Simulation summary

## C diffusion along the coincidence interface of Mo(110) with N-terminated wurtzite AlN(000-1), 6:5 surface unit cells, twist angle 19.5°, in-plane strain in AlN of 1.4% and -0.6%
DFT (r2SCAN) results
remark: this method missed its lab check; an idealized interface
substitutional C energy relative to the most stable C site there: 0.01 eV

## C grain-boundary diffusion in the Σ = 11 (332)[11̄0] symmetric tilt GB of FCC Cu
DFT (r2SCAN) results
remark: this method missed its lab check
substitutional C energy relative to the most stable C site there: 0.94 eV
interstitial C energy relative to the most stable C site there: 0.00 eV